Calculations on SnSi (F-43m) (carriers: both) with PBEsol, with HSE06's band energies yield a best-axis electron mobility from a full-matrix-element calculation of 820 cm² V⁻¹ s⁻¹, a product of the electron mobility and the 3/2 power of the relative DOS effective mass of 950 cm² V⁻¹ s⁻¹, an electron momentum relaxation time of 97 fs, a magnitude of the Seebeck coefficient at an electron concentration of 10¹⁸ cm⁻³ in that model of 440 μV K⁻¹, a relative contribution of acoustic phonons to the resistivity for conduction electrons, to the nearest 5 per cent of 75 % and a conduction-band density-of-states mass from the HSE06 band structure of 1.10 mₑ.
Calculations on BSb (F-43m) (carriers: both) with PBEsol, with HSE06's band energies yield a best-axis electron mobility from a full-matrix-element calculation of 450 cm² V⁻¹ s⁻¹, a product of the electron mobility and the 3/2 power of the relative DOS effective mass of 870 cm² V⁻¹ s⁻¹, an electron momentum relaxation time of 85 fs, a magnitude of the Seebeck coefficient at an electron concentration of 10¹⁸ cm⁻³ in that model of 470 μV K⁻¹, a relative contribution of acoustic phonons to the resistivity for conduction electrons, to the nearest 5 per cent of 90 % and a conduction-band density-of-states mass from the HSE06 band structure of 1.55 mₑ.